Compound  Space group  Functional  Gravimetric O2 uptake in the first step [%]
In2TeS4  I-4  r²SCAN+rVV10  39.5
tetragonal ScAsTe  P4/nmm, no. 129  DFT-r2SCAN  3.2
PbSiTe3  P-31m  r²SCAN+rVV10  5.2